B3LYP-D4/C-PCM with no outer waters predicts that [Cu(C6H4O2)(H2O)2] in water (distorted tetrahedral, doublet, ligand bound by 2 phenolic O; ligand, in any protonation state: catecholate) (remark: a ligand is largely a radical, so the oxidation state is only formal) has a shortest bond length from Cu to the ligand's phenolic O of 2.071 Å, a longest bond length from Cu to the ligand's phenolic O of 2.089 Å and a Cu–O(H2O) bond length of 2.122 angstrom. transition-state theory on rev-vdW-DF2//r2SCAN+rVV10 predicts that the reaction O-H* + SiPh(OMe)3 → O-SiPh(OMe)2* + MeOH (SiPh(OMe)3 = trimethoxy(phenyl)silane) on amorphous SiO2 with a methylated surface, used as a model of SiOCH, having 2.8 Si-CH3 and 1.4 OH per square nanometer (1.45 nm² cell, gas at 10 Pa) (remark: this method missed its lab check on sticking probabilities; one patch of a glass that a learned potential made; the slab may have a lower form) has an Arrhenius activation energy Ea with the adsorbed state as initial state, T = 250 °C of 1.22 eV, a common logarithm of the forward reaction rate coefficient (per second, from the adsorbed state) at 250 °C of -0.4, a log10(k_rev/s⁻¹) at 250 °C of -0.4 and a log10 of the reactive uptake coefficient at 250 °C of -11.0. HSE06-D3(BJ)//r2SCAN+rVV10 predicts that the reaction O-H* + Hf(NEtMe)4 → O-Hf(NEtMe)3* + HNEtMe (Hf(NEtMe)4 = tetrakis(ethylmethylamido)hafnium) at a full inhibitor layer of trimethoxy(propyl)silane (bound by Si(nPr)(OMe)3 + H* → SiC5H13O2* + CH4O; 2.5 per nm²) on amorphous HfO2 with 6.7 OH per nm² (1.19 nm² cell) (remark: not checked against measurements; from a constrained structure, not a true saddle; one patch of a glass that a learned potential made) has an ETS − E(separated reactants) of 3.31 eV, an activation energy from the adsorbed state of 4.10 eV and a change in transition-state energy on inhibition, inhibited minus uninhibited, most favourable site on each surface of 5.50 eV. r2SCAN+rVV10 gives (0001)-oriented wurtzite GaN between short-circuited nitrogen-terminated ZrN(111) electrodes (8 cation planes thick, rock-salt ZrN strained to fit the film, abrupt single-domain model) (remark: this method missed its lab check; carriers spilled into the film in r2SCAN+rVV10, so barriers and fields reflect a pinned band edge, not the interface; includes any change in the interface's bonding) a ΔΦB for electrons (P away from electrode − P toward electrode) of -1.16 eV, a thick-film-scaled change in the interfacial barrier EC − EF on ferroelectric switching (P away from minus toward the electrode) of -1.11 eV and a screening length λ_eff of -0.037 angstrom.